First-principles data

Ca3CdSe4 [P-43m] by HSE06 → calculated energy gap 3.14 eV